Simulation summary

substrate-free HfO2 film with a thickness of 6 cation layers, cut parallel to the (111) plane of the polar Pca21 crystal, polar axis c, with 1 × (OH⁻ added on the positive face and H⁺ added on the negative face), doped with 1 Ti for Hf per 45 Å² cell, dopants in the outermost cation layer at the polarization's negative face by one-shot HSE06 on r2SCAN+rVV10 orbitals and geometries (remark: the same calculation in r2SCAN+rVV10 missed its lab check) => segregation energy from the film's middle (negative if favorable) -0.284 eV per Ti